We ran HISS on BaSrLaNbO6 [Cm] (remark: doubtful) and found that its electron effective mass is 0.90 m0.

When Zn5S2Te3 [Imm2] is calculated with N12, the electron effective mass is 0.12 m0.

We ran DFT (PBEsol) on K2LuTlI6 [R3] and found that its electron effective mass is 0.63 m0.

When Cd2ZnSeTe2 [I-4m2] is calculated with DFT (PBEsol), the electron effective mass is 0.06 m0.

We ran r2SCAN+D3(BJ)-ATM on ZnCd2C3N6 [C2/m] (remark: doubtful) and found that its electron effective mass is 0.71 m0.

When Bi4SSe3Te2 [R3m] is calculated with rVV10, the electron effective mass is 0.12 m0.

When Al5P2As3 [Cm] is calculated with HSE06 hybrid DFT (remark: doubtful), the electron effective mass is 0.31 m0.

We ran DFT (PBEsol) on K4SSe [P4/mmm] and found that its electron effective mass is 0.33 m0.

We ran AM05 on Ga3Al2P4As [R3m] and found that its electron effective mass is 0.36 m0.

We ran r2SCAN meta-GGA on Zn8S5Te3 [P3m1] and found that its electron effective mass is 0.17 m0.

When BaHfAs2O8 [C2/m] is calculated with vdW-DF2, the electron effective mass is 0.50 m0.

When Sr5CaGeO8 [Immm] is calculated with DFT (PBEsol), the electron effective mass is 0.38 m0.